[PBEsol ΔSCF on r2SCAN+rVV10 geometries] (101) face of alpha-cristobalite SiO2 carrying 4.9 hydroxyls per square nanometre as single silanols, N atom (in a molecule with no bond to the surface; bonded to 2 C and Si; accepting an H bond from O) of intact adsorbed trimethyl(pyrrolidino)silane, adsorption density 0.61 nm⁻² (remark: its lab check passed, but had no case like this): N 1s core-electron binding energy (CEBE) from the adsorbate-free substrate's vacuum level on a scale anchored to one measured line = 404.25 eV
[HSE06 ΔSCF on r2SCAN+rVV10 geometries] NH2/NH-terminated a-Si3N4 (4.3 NH2 nm⁻², 4.3 NH nm⁻²), N atom (bonded to 2 C and Sn, and to Si of the surface) of intact adsorbed Sn(NMe2)4, adsorption density 0.86 nm⁻² (remark: its lab check passed, but had no case like this; one small patch, and a learned potential made the glass; the surface is metastable, as it has a lower form; partly dissociated, with a bond stretched by over 18%; a bond of the surface opens): N 1s core-electron binding energy (CEBE) from the adsorbate-free substrate's vacuum level on a scale anchored to one measured line = 403.70 eV, N 1s binding energy shift relative to the substrate peak = 2.63 eV